Computed values

Calculations on O substituting for N in Ba2RhAgN [P4/mmm] (1 in 6) with BEEF-vdW yield a near-Fermi-level density of states (DOS, window half-width ≈ 0.4 eV) of 0.446 states/eV per atom.
Calculations on Rh4Co [C2/m] with r²SCAN yield a near-Fermi-level density of states (DOS, window half-width ≈ 0.4 eV) of 1.242 states/eV per atom, a spin polarisation near the Fermi level of -10.13 % and a largest on-site spin moment of 2.140 μB.
Calculations on RuScSi [P6̄2m] with r2SCAN+SOC yield a near-Fermi-level density of states (DOS, window half-width ≈ 0.4 eV) of 0.271 states/eV per atom.
Calculations on Hf₉Nb₂O₃Ta [P3̄m1] with AM05 yield a calculated Eg of 0.00 eV.
With HSE, we obtain for lead dioxide (001) [C2/m] (film thickness 8.4 Å) (remark: doubtful: it includes the strain energy of another functional's geometry) a γ_surf of 0.79 J m-2.
Calculations on AsGa₆Sb₅ [R3] with HSE yield a calculated largest eigenvalue gap in the neighborhood of the Fermi level of 0.501 eV and a calculated gap between the highest occupied and lowest unoccupied levels of 0.501 eV.
Calculations on an indium substitutional on tantalum in Heusler AlCo₂Ta (1/8 substitution) with r²SCAN yield a near-Fermi-level density of states (DOS, window half-width ≈ 0.4 eV) of 0.249 states/eV per atom, a spin polarisation near the Fermi level of 85.53 %, a total spin magnetic moment of the cell of 14 μB and a largest on-site spin moment of 1.149 μB.
Calculations on a neutral missing oxygen atom (site 2 of 4) in GeO₈Ti₃ [P2] (24-atom supercell) with HSE yield a calculated largest eigenvalue gap in the neighborhood of the Fermi level of 2.501 eV and a calculated gap between the highest occupied and lowest unoccupied levels of 2.501 eV.
With DFT-LDA, we obtain for a sheet of Zr2Sn3Se10 [C2/m] (1 layer) an electron affinity of 5.44 eV.
With GGA-PBEsol, we obtain for a palladium substitutional on aluminum in gahnite (zinc aluminate) (1/8 substitution) a substitution energy of 7.45 eV.
Calculations on the (100) surface of PdCu3 [I4/mmm] (9.2 Å film) with BLYP yield a vacuum work function of 4.34 eV.
Calculations on a sulfur substitutional on phosphorus in PPt₃Y [Pm] (1/6 substitution) with GGA-PBEsol yield a substitution energy of 1.23 eV.